Calculated properties

SnHf<sub>2</sub>S<sub>5</sub>Te (P3m1), (0001) biaxial strain, ε = +1.5%
functional: r2SCAN+D3(BJ)
E(ε) − E(0): 4.799 meV atom⁻¹
direction-averaged in-plane stress σ<sub>ip</sub> (positive for tension): 2.223 GPa

δ-Al<sub>3</sub>Pd<sub>2</sub>, +3.38% shear deformation between [0001] and [11-20]
functional: MACE-MPA-0 (machine-learned potential)
E(ε) − E(0): 3.426 meV atom⁻¹
shear stress τ: 1.995 GPa